Simulation summary

Compound & System & Theory & Remark & Result \\
\hline
α-cristobalite SiO2(101) with a single-silanol surface concentration of 4.9 × 10¹⁴ cm⁻² & reaction O-Si(NMe2)3* + NH3 → O-Si(NH2)(NMe2)2* + HNMe2 (co-reactant's ligand exchange; following O-H* + Si(NMe2)4 → O-Si(NMe2)3* + HNMe2; the grafted Si is bonded to one O of the surface), 1.63 nm² supercell & transition-state theory on HSE06-D3(BJ)//r2SCAN+rVV10 & r2SCAN+rVV10 missed its lab check on barriers; a higher saddle may lie on the way & log10 of the reaction rate per free site (s⁻¹) from the gas phase at 1 Torr and 100 °C -13.3; log10 of the reaction rate per free site (s⁻¹) from the gas phase at 1 Torr and 200 °C -10.4; log10 of the reaction rate per free site (s⁻¹) from the gas phase at 1 Torr and 300 °C -8.5; log10 of the reaction rate per free site (s⁻¹) from the gas phase at 1 Torr and 400 °C -7.2; lg(k/s⁻¹) for passage over the barrier from the adsorbed state at 100 °C -11.5; lg(k/s⁻¹) for passage over the barrier from the adsorbed state at 200 °C -6.9 \\
Ge(001) surface with a 2×1 surface unit cell and Cl termination & reaction Si2H6(g) + Cl* → SiH3* + SiH3Cl(g) (exchange with a surface group; the two bonds swap partners) at a surface Ge atom, 2.56 nm² surface cell & transition-state theory on HSE06-D3(BJ)//r2SCAN+rVV10 & not checked against measurements & log10 of the reaction rate per free site in s⁻¹ from the gas at 1 Torr and 300 °C -13.0; log10 of the reaction rate per free site in s⁻¹ from the gas at 1 Torr and 400 °C -10.8; log10 of the reaction rate per free site in s⁻¹ from the gas at 1 Torr and 500 °C -9.2; common logarithm of the rate constant in s⁻¹ for the adsorbed reactant to cross the barrier at 300 °C -5.3; common logarithm of the rate constant in s⁻¹ for the adsorbed reactant to cross the barrier at 400 °C -2.9; common logarithm of the rate constant in s⁻¹ for the adsorbed reactant to cross the barrier at 500 °C -1.0 \\
Cl-terminated Si(100)-(2×1) (one Cl per dimer atom) & etch step (*Si)2(*SiCl)SiCl + HCl(g) → (*Si)(*SiCl)SiCl2 + *SiH (HCl breaking the Si-Si back bond; doped with As; As in place of a subsurface Si, two bonds from the site), 1.18 nm² surface cell & transition-state theory on r2SCAN+rVV10 & this method missed its lab check on barriers; a lower path may exist; a state is metallic, and so sensitive to the k-mesh; for very heavy doping, and the dopant's effect is uncertain by about 0.1 eV; other bonds change too & log10 of the reaction rate per free site in s⁻¹ from the gas phase at 1 Torr and 25 °C -22.1; log10 of the reaction rate per free site in s⁻¹ from the gas phase at 1 Torr and 250 °C -11.4; log10 of the reaction rate per free site in s⁻¹ from the gas phase at 1 Torr and 600 °C -5.6; log10 of the rate constant in s⁻¹ for passage from the adsorbed state through the TS at 25 °C -16.4; log10 of the rate constant in s⁻¹ for passage from the adsorbed state through the TS at 250 °C -4.9 \\